Computed values

Formula & Symmetry & System & experimental value & Method & Remark & Result \\
\hline
Si6GeC5 & P31m & - & - & HSE06 & - & calculated density 3.563 g/cm³; mean distance to the closest neighbouring atom 1.934 Å; a 5.547 Å; length of lattice vector c 5.267 Å; mean bond length at the C site for 4-fold coordination 1.920 Å; mean bond length at the Ge site for 4-fold coordination 2.254 Å \\
Y2PdAg & Fm-3m & - & - & r2SCAN & - & calculated density 7.211 g/cm³; mean distance to the closest neighbouring atom 3.084 Å; a 7.122 Å; Y-site bond length averaged over the 8 nearest neighbours 3.084 Å \\
LiSbAs$_{2}$ & I$\bar{4}$2d & - & - & r2SCAN & - & calculated density 4.379 g/cm³; mean distance to the closest neighbouring atom 2.573 Å; a 6.107 Å; length of lattice vector c 11.33 Å; Li-site bond length averaged over the 4 nearest neighbours 2.564 Å \\
NiAl & Pmmn & - & NiAl (B2, Pm-3m): density 5.98 g/cm³ & r2SCAN & - & calculated density 5.995 g/cm³; mean distance to the closest neighbouring atom 2.459 Å; a 2.854 Å; length of lattice vector b 12.33 Å; length of lattice vector c 4.045 Å; min. NN distance for Ni 2.447 Å \\
Lu$_{4}$CS$_{2}$ & Cmmm & - & - & r2SCAN & - & calculated density 8.972 g/cm³; mean distance to the closest neighbouring atom 2.481 Å; a 7.448 Å; length of lattice vector b 10.52 Å; length of lattice vector c 3.666 Å; average Lu-site bond length (first coordination sphere) 2.567 Å \\
YAgTe$_{2}$ & P2/m & - & YAgTe2 (trigonal, CuScS2 type, P3m1): density 6.6 g/cm³ (X-ray) & PBEsol & - & calculated density 6.298 g/cm³; mean distance to the closest neighbouring atom 2.822 Å; a 7.125 Å; length of lattice vector b 4.410 Å; length of lattice vector c 7.588 Å; lattice parameter β (conventional cell) 91.27 ° \\
NbSi$_{3}$C$_{4}$ & Cm & - & - & r2SCAN & - & calculated density 4.123 g/cm³; mean distance to the closest neighbouring atom 1.914 Å; a 10.65 Å; length of lattice vector b 3.131 Å; length of lattice vector c 5.523 Å; lattice parameter β (conventional cell) 99.77 ° \\
Cs3RbK2Au3Cl3 & Cm, monoclinic & - & - & r2SCAN & - & calculated density 4.331 g/cm³; mean distance to the closest neighbouring atom 3.325 Å; a 8.301 Å; length of lattice vector b 14.38 Å; length of lattice vector c 8.555 Å; lattice parameter β (conventional cell) 108.9 ° \\
Ni$_{6}$AlAs & P4/mmm & - & - & r2SCAN & - & calculated density 8.549 g/cm³; mean distance to the closest neighbouring atom 2.491 Å; a 3.523 Å; length of lattice vector c 7.107 Å; Al-site bond length averaged over the 12 nearest neighbours 2.500 Å \\
zinc-blende Si$_{0.5}$Ge$_{0.5}$ & - & +2% equibiaxial strain in (110) & - & r2SCAN & - & calculated density 3.803 g/cm³; mean distance to the closest neighbouring atom 2.415 Å; shortest Ge–X distance (X in the first shell) 2.415 Å; longest center-to-vertex distance in the Ge coordination polyhedron 2.439 Å; strain perpendicular to the (110) plane -0.756 % \\
MoIn & P2$_{1}$/m & - & - & r2SCAN & - & calculated density 9.415 g/cm³; mean distance to the closest neighbouring atom 2.701 Å; a 2.996 Å; length of lattice vector b 4.331 Å; length of lattice vector c 5.864 Å; lattice parameter β (conventional cell) 102.2 ° \\
CdWN$_{2}$ & P6$_{3}$mc & - & - & r2SCAN & - & calculated density 11.22 g/cm³; mean distance to the closest neighbouring atom 2.108 Å; a 2.961 Å; length of lattice vector c 12.64 Å; average Cd-site bond length (first coordination sphere) 2.154 Å \\
CsAuZnTe$_{2}$ & Cmme & - & - & HSE06 & - & calculated density 6.008 g/cm³; mean distance to the closest neighbouring atom 2.903 Å; a 6.786 Å; length of lattice vector b 14.71 Å; length of lattice vector c 7.201 Å; mean bond length at the Te site for 3-fold coordination 2.665 Å \\
MnAgGa & P6$_{3}$/mmc & - & - & PBEsol & - & calculated density 8.546 g/cm³; mean distance to the closest neighbouring atom 2.593 Å; a 4.366 Å; length of lattice vector c 5.473 Å; Ag-site bond length averaged over the 11 nearest neighbours 2.750 Å \\
Ba3GaO4F & I4/mcm & - & - & HSE06 & - & calculated density 6.122 g/cm³; mean distance to the closest neighbouring atom 2.242 Å; a 7.228 Å; length of lattice vector c 11.73 Å; Ga-site bond length averaged over the 4 nearest neighbours 1.867 Å \\
MgHf2C & R3m & - & - & r2SCAN & - & calculated density 8.956 g/cm³; mean distance to the closest neighbouring atom 2.511 Å; a 3.278 Å; length of lattice vector c 23.51 Å; Hf-site bond length averaged over the 3 nearest neighbours 2.257 Å \\
Mg$_{2}$HgZnS$_{4}$ & P$\bar{4}$m2 & - & - & r2SCAN & - & calculated density 4.058 g/cm³; mean distance to the closest neighbouring atom 2.427 Å; a 4.001 Å; length of lattice vector c 11.32 Å; S-site bond length averaged over the 4 nearest neighbours 2.452 Å \\
FrRbSe2S2 & C2/m & - & - & PBEsol & - & calculated density 4.682 g/cm³; mean distance to the closest neighbouring atom 2.643 Å; a 8.287 Å; length of lattice vector b 4.464 Å; length of lattice vector c 10.27 Å; lattice parameter β (conventional cell) 97.89 ° \\
NaB2NbO6 & R-3 & - & - & r2SCAN & - & calculated density 3.545 g/cm³; mean distance to the closest neighbouring atom 1.543 Å; a 4.907 Å; length of lattice vector c 15.73 Å; Na-site bond length averaged over the 6 nearest neighbours 2.475 Å \\
Tl3SeCl & C2/m & - & - & r²SCAN+rVV10 & - & calculated density 7.713 g/cm³; mean distance to the closest neighbouring atom 3.027 Å; a 12.17 Å; length of lattice vector b 4.182 Å; length of lattice vector c 12.48 Å; lattice parameter β (conventional cell) 99.53 ° \\
Ba$_{2}$Ca$_{2}$Zn$_{2}$Bi$_{3}$As & Cm & - & - & r2SCAN & - & calculated density 6.175 g/cm³; mean distance to the closest neighbouring atom 2.939 Å; a 17.96 Å; length of lattice vector b 4.666 Å; length of lattice vector c 7.625 Å; lattice parameter β (conventional cell) 91.16 ° \\
SrCa$_{3}$Ru$_{4}$P$_{4}$ & I4mm & - & - & r2SCAN & - & calculated density 4.601 g/cm³; mean distance to the closest neighbouring atom 2.590 Å; a 5.656 Å; length of lattice vector c 16.61 Å; mean bond length at the Sr site for 8-fold coordination 3.273 Å; mean bond length at the Ca site for 8-fold coordination 3.125 Å \\
YRhCoP$_{2}$ & I$\bar{4}$m2 & - & - & r2SCAN & not the ground state & calculated density 7.006 g/cm³; mean distance to the closest neighbouring atom 2.458 Å; a 3.945 Å; length of lattice vector c 9.523 Å; Y-site bond length averaged over the 16 nearest neighbours 3.056 Å \\
InAl$_{2}$Bi$_{3}$ & Imm2 & - & - & r2SCAN & - & calculated density 6.436 g/cm³; mean distance to the closest neighbouring atom 2.780 Å; a 4.594 Å; length of lattice vector b 13.77 Å; length of lattice vector c 6.491 Å; Bi-site bond length averaged over the 4 nearest neighbours 2.813 Å \\